compound; symmetry; system; method; surface energy [J/m^2]
ScAlN2; R-3m; (11-20) surface, 6.1 Å film; MACE-MPA-0+D3(BJ) (machine-learned potential); 2.86